First-principles data

We ran r2SCAN+SOC on the (101̄1) facet of IrPd₂Sn₄ (R3̄m) (thickness t = 10.8 Å) (remark: doubtful: it includes the strain energy of another functional's geometry) and found that its γ_surf is 0.92 J/m^2.
We ran r2SCAN on the (001) facet of scheelite-type CsTcO₄ (I4₁/a) (thickness t = 13.9 Å) and found that its γ_surf is 0.14 J/m^2.
When the (010) surface of Mg2AgInS4 (Cm) (10.1 Å film) is calculated with r2SCAN, the γ_surf is 0.53 J/m^2.
When the (010) facet of Sc₃Rh (Pnma) (thickness t = 8.4 Å) is calculated with HSE06 (remark: doubtful: it includes the strain energy of another functional's geometry), the γ_surf is 1.37 J/m^2.
When the (100) facet of Mg₂Cd₃Se₂Te₃ (Imm2) (thickness t = 4.5 Å) is calculated with PBEsol, the γ_surf is 0.28 J/m^2.
When the (100) facet of K₂CdSbH (P2₁/m) (thickness t = 14.1 Å) is calculated with HSE06, the γ_surf is 0.14 J/m^2.
When the (001) facet of Pu₂Pt (Pnma) (thickness t = 18.4 Å) is calculated with LDA (remark: doubtful: it includes the strain energy of another functional's geometry), the γ_surf is 1.33 J/m^2.
We ran PET-OMat-S (machine-learned potential) on the (100) surface of BaPtIn3 (I4mm) (7.1 Å film) and found that its γ_surf is 0.59 J/m^2.
We ran BEEF-vdW on the (100) facet of Nb₈Ni (I4/mmm) (thickness t = 19.1 Å) (remark: doubtful: it includes the strain energy of another functional's geometry) and found that its γ_surf is 2.65 J/m^2.
We ran MACE-MPA-0 (machine-learned potential) on the (11-20) surface of NiAuSnSb (P3m1) (10.3 Å film) and found that its γ_surf is 0.66 J/m^2.
When the (110) surface of Heusler ScPd2Al (Fm-3m) (4.5 Å film) is calculated with vdW-DF-cx (remark: doubtful: it includes the strain energy of another functional's geometry), the γ_surf is 1.62 J/m^2.
We ran LDA on the (112̄0) facet of HgBiAs (P3m1) (thickness t = 8.2 Å) (remark: doubtful: it includes the strain energy of another functional's geometry) and found that its γ_surf is 0.43 J/m^2.